DFT results

At the harmonic transition-state theory on rev-vdW-DF2 level, the reaction Mo((CH3)3CN)2(N(CH3)2)2* → Mo(CH3C(CH2)(CH3)N)((CH3)3CN)(N(CH3)2)2* + H* on Mo(110) precovered with 4.6 H per nm² (cell cross-section 1.75 nm^2) (remark: this method missed its lab check on clean surfaces' barriers; may be too fast, as any rise to the separated fragments isn't counted) shows a log10(k_1/s⁻¹), forward step, T = 200 °C of 5.8, a log10(k_1/s⁻¹), forward step, T = 300 °C of 7.0, a log10(k_1/s⁻¹), forward step, T = 400 °C of 7.9 and a log10 of the reactive sticking probability at 300 °C, assuming no blocking by the layer of 0.0.

According to r2SCAN+rVV10, a free-standing (011) film of 8 cation layers cut from monoclinic (P21/c) ZrO2 (2×1 cell, bare) (remark: not checked against measurements) has an eff. coordination no., cation layer 1 from the surface, avg. of both faces of 5.2, an eff. coordination no., cation layer 2 from the surface, avg. of both faces of 6.4, an eff. coordination no., cation layer 3 from the surface, avg. of both faces of 6.8 and an eff. coordination no., cation layer 4 from the surface, avg. of both faces of 6.8.

According to PBEsol, rutile-structured TiO2 with 1 lead substituted for titanium and 1 missing oxygen atom per 8 formula units (lowest-energy configuration found, relaxed at zero stress, space group Cm, ideal rutile axes a ≤ b, single domain, clamped, 0 K) (remark: the same calculation in r2SCAN+rVV10 missed its lab check; the rutile cell is partly reconstructed; the cell is polar, so this may be a frozen ferroelectric's response; undoped rutile TiO2 comes out much too soft) has a secant permittivity along c between ±1 MV/cm of 65.4, a dielectric polarization induced by a c-axis bias of 1 MV/cm of the stiffer polarity of 5.40 μC/cm2, a W_st at 1 MV/cm (along c, stiffer sense) of 2.61 J/cm³, a field-induced polarization at 1 MV/cm along c (softer field polarity) of 6.00 μC/cm2 and a stored energy density at 1 MV/cm along c (softer field polarity) of 3.02 J/cm³.

At the rev-vdW-DF2 level, Ta(NtBu)(NEt2)3 adsorbed on bare C54-TiSi2(001) (molecularly adsorbed at 0.64 per nm²) (remark: partly dissociated, with a bond stretched by over 18%; the thin slab distorts; the surface is metastable, as it has a lower form; at best metastable, as a reacted form is lower in r2SCAN+rVV10; a bond of the surface opens) shows a shortest adsorbate–surface N–Ti distance of 2.09 Å.